## rock-salt RbF (space group Fm-3m)
DFT-r2SCAN results
VRH shear modulus G: 14.35 GPa
Hill Young's modulus EH: 37.30 GPa
elastic constant C11: 66.47 GPa
elastic constant C12: 13.20 GPa
elastic constant C44: 9.24 GPa
expt.: shear modulus 12.84 GPa (rock salt, 295 K, Hill average of single-crystal constants, ultrasonic pulse), Young's modulus 33.35 GPa (NaCl structure, polycrystal, 298 K, Voigt-Reuss-Hill average of single-crystal constants, from single-crystal elastic constants), C11 55.25 GPa (300 K), C12 14 GPa (295 K), C44 9.3 GPa (295 K)

## NaLi2F3 (space group P2/m), biaxially strained by -1% in the (010) plane
DFT-PBE results
me*: 0.73 m0

## CdMnTe2 (space group Cm)
PBE+U results
me*: 0.12 m0

## TiNbSi2 (space group Fm-3m)
optB88-vdW results
ΔEf: -0.1 eV atom⁻¹

## HfMo2VO8 (space group P-4m2)
DFT-r2SCAN results
calculated Eg: 0.0 eV

## rutile TiO2 (space group P42/mnm), +2.25% biaxial strain in the (001) plane
DFT-PBE results
remark: without LO-TO splitting
ω_max(Γ): 732 1/cm
expt.: unstrained TiO2 (rutile, P42/mnm): highest zone-centre phonon 24.78 THz, or 826.6 cm⁻¹ (B2g mode, Raman scattering)

## NiAs-type CrSb, +2% uniaxial strain parallel to [11-20]
DFT-PBE results
unit cell dimension c: 5.856 Å
calculated density: 6.952 g/cm³
⟨dNN⟩: 2.749 Å
smallest first-neighbour distance of chromium: 2.749 Å
maximum distance from Cr to its first-shell neighbors: 2.928 Å
average lateral strain: -0.608 %
expt.: unstrained CrSb (NiAs type, P63/mmc): a = 4.11, c = 5.46 Å; unstrained CrSb (P63/mmc): density 7.11 g/cm³

## Al4ZrC4 (space group P-3m1), at a pressure of 8 GPa
DFT-PBE results
calculated Eg: 0.0 eV